1. LaAg2Bi2 [P4/nmm]: r²SCAN degree of flatness of the equilibrium particle shape 1.07, particle elongation (Gibbs–Wulff construction) 1
2. HgGa2Se3 [P21/m], neutral Se vacancy: r2SCAN+D4 net moment change per monovacancy (ΔM_vac) 0.00 μB